Calculations on GaAlIn2N4 (space group Pm, monoclinic) with PBEsol (remark: doubtful: it includes the strain energy of another functional's geometry) yield an energy of mixing from InGaN2 and InAlN2 in the Pmn21 structure of 1.263 meV/atom.